- amorphous indium gallium tin oxide (In:Ga:Sn = 1:1:1 in atomic ratio) with interstitial hydrogen: HISS (remark: a learned potential made the glass; leaves out levels buried in the valence band) standard deviation over sites of the occupied Kohn-Sham level of H, charge -1 0.28 eV